Calculated properties

At the HSE06 on r²SCAN+rVV10 geometries level, polar orthorhombic (Pca21) HfO2 with Sn on 6.25% of the cation sites (clamped to the polar phase's (001) plane at 0% biaxial strain, in its own lowest orientation, one quasi-random Hf30Sn2O64 cell) (remark: not checked against measurements) shows a shift of the highest occupied level from its position in the polar Pca2_1 film, using anion alignment of 0.00 eV and a conduction-band-minimum shift from the polar Pca21 film's value, anion-aligned of 0.00 eV.
At the HSE06 on r²SCAN+rVV10 geometries level, the polar Pca2₁ phase of ZrO2 with 12.5 cat.% Ce (on a (111) polar-phase template at 0% epitaxial strain, in its own energetically favored orientation, one Zr28Ce4O64 quasirandom configuration) (remark: not checked against measurements) shows a shift of the highest occupied level from its position in the polar Pca2_1 film, using anion alignment of 0.00 eV and a conduction-band-minimum shift from the polar Pca21 film's value, anion-aligned of 0.00 eV.
At the HSE06 on r²SCAN+rVV10 geometries level, antipolar orthorhombic (Pbca) ZrO2 with La on 6.25% of the cation sites and compensating vacancies on 1.56% of the O sites (clamped to the polar phase's (001) plane at -1% biaxial strain, in its own lowest orientation, one quasi-random Zr30La2O63 cell) (remark: not checked against measurements) shows a shift of the highest occupied level from its position in the polar Pca2_1 film, using anion alignment of -0.05 eV and a conduction-band-minimum shift from the polar Pca21 film's value, anion-aligned of 0.02 eV.
According to HSE06 on r²SCAN+rVV10 geometries, Hf0.5Zr0.5O2 in the polar orthorhombic Pca2_1 phase (on a (011) polar-phase template at -1% epitaxial strain, in its own energetically favored orientation, one Hf16Zr16O64 quasirandom configuration) (remark: not checked against measurements) has a shift of the highest occupied level from its position in the polar Pca2_1 film, using anion alignment of 0.00 eV and a conduction-band-minimum shift from the polar Pca21 film's value, anion-aligned of 0.00 eV.
At the HSE06 on r²SCAN+rVV10 geometries level, Ca:ZrO2 in the antipolar Pbca phase, 6.25 cation% Ca, with compensating V_O on 3.12% of O sites (on a (001) polar-phase template at 0% epitaxial strain, in its own energetically favored orientation, one Zr30Ca2O62 quasirandom configuration) (remark: not checked against measurements; the polar phase is strongly distorted) shows a shift of the highest occupied level from its position in the polar Pca2_1 film, using anion alignment of -0.10 eV and a conduction-band-minimum shift from the polar Pca21 film's value, anion-aligned of -0.37 eV.
According to HSE06 on r²SCAN+rVV10 geometries, La/Ta co-substituted Pca2₁ ZrO2 (La on 6.25% of cation sites, Ta on 6.25% of cation sites) (on a (001) polar-phase template at -2% epitaxial strain, in its own energetically favored orientation, one Zr28La2Ta2O64 quasirandom configuration) (remark: not checked against measurements) has a shift of the highest occupied level from its position in the polar Pca2_1 film, using anion alignment of -0.05 eV and a conduction-band-minimum shift from the polar Pca21 film's value, anion-aligned of -0.06 eV.
According to HSE06 on r²SCAN+rVV10 geometries, polar orthorhombic Hf0.5Zr0.5O2 (space group 29) with cation-site Be at 3.12% and compensating O vacancies on 1.56% of the O sublattice (on a (111) polar-phase template at 0% epitaxial strain, in its own energetically favored orientation, one Zr16Hf15BeO63 quasirandom configuration) (remark: not checked against measurements) has a shift of the highest occupied level from its position in the polar Pca2_1 film, using anion alignment of 0.00 eV and a conduction-band-minimum shift from the polar Pca21 film's value, anion-aligned of 0.00 eV.
According to HSE06 on r²SCAN+rVV10 geometries, polar orthorhombic (Pca21) HfO2 with Al on 12.5% of the cation sites and compensating vacancies on 3.12% of the O sites (clamped to the polar phase's (001) plane at 0% biaxial strain, in its own lowest orientation, one quasi-random Hf28Al4O62 cell) (remark: not checked against measurements; a more distorted form of the stress-free polar phase is lower) has a shift of the highest occupied level from its position in the polar Pca2_1 film, using anion alignment of 0.00 eV and a conduction-band-minimum shift from the polar Pca21 film's value, anion-aligned of 0.00 eV.
At the HSE06 on r²SCAN+rVV10 geometries level, tetragonal (P42/nmc) HfO2 with Al on 6.25% of the cation sites and Nb on 6.25% of the cation sites (clamped to the polar phase's (001) plane at -2% biaxial strain, in its own lowest orientation, one quasi-random Hf28Al2Nb2O64 cell) (remark: not checked against measurements; the tetragonal cell is distorted, and is tetragonal only on average) shows a shift of the highest occupied level from its position in the polar Pca2_1 film, using anion alignment of -0.19 eV and a conduction-band-minimum shift from the polar Pca21 film's value, anion-aligned of 0.01 eV.
According to HSE06 on r²SCAN+rVV10 geometries, monoclinic P21/c HfO2 with 6.25% cation-site Y doping and 1.56% of O sites vacant for charge compensation (on a (001) polar-phase template at -1% epitaxial strain, in its own energetically favored orientation, one Hf30Y2O63 quasirandom configuration) (remark: not checked against measurements) has a shift of the highest occupied level from its position in the polar Pca2_1 film, using anion alignment of -0.09 eV and a conduction-band-minimum shift from the polar Pca21 film's value, anion-aligned of 0.12 eV.
According to HSE06 on r²SCAN+rVV10 geometries, polar orthorhombic (Pca21) Hf0.5Zr0.5O2 with Y on 12.5% of the cation sites and compensating vacancies on 3.12% of the O sites (clamped to the polar phase's (001) plane at +2% biaxial strain, in its own lowest orientation, one quasi-random Hf14Zr14Y4O62 cell) (remark: not checked against measurements) has a shift of the highest occupied level from its position in the polar Pca2_1 film, using anion alignment of -0.02 eV and a conduction-band-minimum shift from the polar Pca21 film's value, anion-aligned of 0.04 eV.
At the HSE06 on r²SCAN+rVV10 geometries level, Be:HfO2 in the antipolar Pbca phase, 3.12 cation% Be, with compensating V_O on 1.56% of O sites (on a (001) polar-phase template at 0% epitaxial strain, in its own energetically favored orientation, one Hf31BeO63 quasirandom configuration) (remark: not checked against measurements) shows a shift of the highest occupied level from its position in the polar Pca2_1 film, using anion alignment of -0.03 eV and a conduction-band-minimum shift from the polar Pca21 film's value, anion-aligned of -0.16 eV.